low-density non-crystalline InGaZnO₄ (mass density 5.53 g/cm³), In atom (bonded to 4 O and 1 H; to 5 O without the defect; 1.90 Å from the defect) at an O vacancy holding one H (charge -1; as H on metal; the missing O was bonded to 1 In and 2 Ga; nearest metals Ga at 1.6 Å, In at 2.1 Å, Ga at 2.5 Å, Zn at 3.4 Å and In at 3.5 Å)
functional: LAK on r2SCAN geometries
remark: such values missed their lab check, which had only other elements; a learned potential made the glass; metals trap two of the electrons, and in HSE06 such forms are almost never as stable as charge +1; includes a lasting rearrangement of the glass
indium-115 quadrupolar coupling C_Q: 182 MHz